{"formula": "(2×1)-reconstructed silicon (100) surface with one fluorine atom bonded to each dimer atom", "case": "one impact of a neutral 25 eV Ar atom, incident along the normal, aimed at a point 0.1 Å from the highest Si atom, on a line that passes 0.59 Å from F 1.5 Å above the top and 0.10 Å from Si at the top, slab at 0 K, depths below the host's highest atom, negative above it", "xc": "r²SCAN molecular dynamics", "remark": "one trajectory, not a mean", "kinetic energy of the impinging particle at a simulation time of 42.2 fs [eV]": 4.30, "kinetic energy of the impinging particle at a simulation time of 61.6 fs [eV]": 0.90, "kinetic energy of the impinging particle at a simulation time of 103.5 fs [eV]": 0.38, "kinetic energy of the impinging particle at a simulation time of 146.3 fs [eV]": 0.53, "kinetic energy of the impinging particle at a simulation time of 215.3 fs [eV]": 0.80, "kinetic energy of the impinging particle at a simulation time of 247.4 fs [eV]": 0.79}